First-principles data

- orthorhombic Sr₈O₇ [Cmme]: r2SCAN+rVV10 formation energy from the elements -2.78 eV per atom
- triclinic Tl₄SiCS₆ [P1̄], (010) facet: r2SCAN+rVV10 (remark: perhaps lowered by a distortion) specific surface energy 0.29 J/m2
- cubic Cu₃CsGe₄Si₃S₁₂ [P4̄3n]: r2SCAN clamped-ion permittivity ε_∞ computed with the r2SCAN functional 6.62
- hexagonal Ir₃W₃C₂ [P6̄m2]: r2SCAN volumetric mass density 18.96 g/cm^3, E_coh per atom 7.64 eV per atom, density of states at the Fermi level 0.55 per eV per atom
- rhombohedral CsAsS [R3̄]: HSE06 computed bandgap 1.92 eV
- BaAg2SiTe4 [I-42m]: r2SCAN+rVV10 formation energy from the elements -0.61 eV per atom
- hexagonal GaFe [P6/mmm]: r2SCAN maximum on-site magnetic moment 2.38 Bohr magnetons, saturation magnetization 0.00 T, magnitude of the spin polarization at the Fermi level 0.00 %, energetic preference for ferromagnetism over the lowest-lying alternative ordering -35 meV per magnetic atom
- triclinic In₇MnAg₈Te₁₂Se₃I [P1]: r2SCAN+rVV10 average volume per atom 32.2 Å^3/atom
- orthorhombic Mn₇CrSi₂B₃ [Pmmn]: r2SCAN volumetric mass density 6.31 g/cm^3, energy above the lowest-energy combination of other phases 67 meV per atom, E_coh per atom 4.46 eV per atom, density of states at the Fermi level 0.33 per eV per atom
- rhombohedral Mn₃Si₂O₂₅P₆ [R3̄c]: r2SCAN+U maximum on-site magnetic moment 2.58 Bohr magnetons, saturation magnetization 0.00 T, energetic preference for ferromagnetism over the lowest-lying alternative ordering -7 meV per magnetic atom
- tetragonal GaRu₂Sc [P4/mmm], (102) facet: r2SCAN specific surface energy 1.96 J/m2
- antiperovskite Mg₃AsN [Pm3̄m]: r2SCAN elastic shear modulus 80 GPa, elastic modulus 188 GPa
- rhombohedral GaSiS [R3̄m]: HSE06 computed minimum direct energy gap 1.85 eV
- trigonal InSbS [P3m1]: r2SCAN+rVV10 magnetization M 0.00 μB per atom
- monoclinic NbTe₂I₂ [C2/m]: optB86b-vdW formation energy from the elements -0.39 eV per atom
- tetragonal In₂ZnSe₄ [I4̄], (110) facet: r2SCAN+rVV10 (remark: may be polar) specific surface energy 0.69 J/m2